At the r²SCAN+D3(BJ) level, a (010) slab of Cs₂AuCdO [P2₁/m] (9.7 Å film) shows a surface energy per unit area of 0.38 J/m².
According to TM, a (101̄1) slab of AlB2-type chromium diboride (9.6 Å film) (remark: doubtful: it includes the strain energy of another functional's geometry) has a surface energy per unit area of 1.97 J/m².
At the PBEsol level, the (110) surface of V3Cr [P4/mmm] (4.1 Å film) shows a surface energy per unit area of 2.95 J/m².
At the HSE06 level, a (112̄0) slab of HgInPSe [R3m] (10.5 Å film) shows a surface energy per unit area of 0.39 J/m².
According to LDA, a (112̄0) slab of barium nitride hydride (Ba₂NH) [P3̄m1] (3.9 Å film) (remark: doubtful: it includes the strain energy of another functional's geometry) has a surface energy per unit area of 0.49 J/m².
According to LDA, the (100) surface of TaWO4 [Pmn21] (8.3 Å film) (remark: doubtful: it includes the strain energy of another functional's geometry) has a surface energy per unit area of 1.88 J/m².
According to PBEsol, a (010) slab of Ni₈ZnSi₂ [Immm] (9.3 Å film) has a surface energy per unit area of 2.43 J/m².
According to r2SCAN, the (110) surface of Pd8Cu [I4/mmm] (17.3 Å film) has a surface energy per unit area of 1.71 J/m².
At the r²SCAN+rVV10 level, a (110) slab of TaMn₄Al₃ [P4/mmm] (6.3 Å film) shows a surface energy per unit area of 1.96 J/m².
According to r2SCAN, a (112̄0) slab of YHfP₂ [R3̄m] (7.6 Å film) has a surface energy per unit area of 1.61 J/m².
At the HSE06 level, the (11-20) surface of BaZn2Al [R-3m] (6.6 Å film) (remark: doubtful: it includes the strain energy of another functional's geometry) shows a surface energy per unit area of 0.61 J/m².
At the PBEsol level, a (110) slab of zinc oxide (ZnO) [I4cm] (9.0 Å film) shows a surface energy per unit area of 0.98 J/m².
At the r²SCAN+rVV10 level, a (101̄0) slab of YSc₃Ni₄ [R3̄m] (3.8 Å film) (remark: doubtful: it includes the strain energy of another functional's geometry) shows a surface energy per unit area of 1.64 J/m².
According to PET-OMAD-S (machine-learned potential), a (112̄0) slab of wurtzite aluminum arsenide [P6₃mc] (14.0 Å film) has a surface energy per unit area of 0.72 J/m².
At the PET-OMat-S (machine-learned potential) level, a (001) slab of MnCo₂ [Cmcm] (9.7 Å film) shows a surface energy per unit area of 2.43 J/m².
According to EAM (force field), a (010) slab of Ag₂Al [Cm] (7.3 Å film) has a surface energy per unit area of 1.11 J/m².
According to LDA, a (112̄0) slab of Pb₂CdSnSe₄ [R3m] (10.5 Å film) (remark: doubtful: it includes the strain energy of another functional's geometry) has a surface energy per unit area of 0.47 J/m².
According to PET-OMat-S (machine-learned potential), a (100) slab of TaCo₄Ga₃ [I4/mmm] (6.1 Å film) has a surface energy per unit area of 1.58 J/m².
At the LDA level, a (110) slab of TiNi₂Ga [P4/mmm] (8.5 Å film) (remark: doubtful: it includes the strain energy of another functional's geometry) shows a surface energy per unit area of 1.75 J/m².
At the WC level, a (110) slab of TiNiZnIn [F4̄3m] (6.6 Å film) shows a surface energy per unit area of 1.52 J/m².
According to HSE06, a (112̄0) slab of NiCo₂Ge₂ [P6̄m2] (3.9 Å film) (remark: not the ground state; doubtful: it includes the strain energy of another functional's geometry) has a surface energy per unit area of 1.12 J/m².
At the r²SCAN+D3(BJ) level, the (100) surface of CaTaNO2 [I4/mcm] (8.1 Å film) shows a surface energy per unit area of 1.61 J/m².
At the vdW-DF3-opt2 level, a (100) slab of Sc₄GeO₈ [C2/m] (10.1 Å film) (remark: doubtful: it includes the strain energy of another functional's geometry) shows a surface energy per unit area of 1.40 J/m².
According to HISS, a (100) slab of MoCoNi₂Si₅ [I4̄m2] (5.6 Å film) (remark: doubtful: it includes the strain energy of another functional's geometry) has a surface energy per unit area of 1.99 J/m².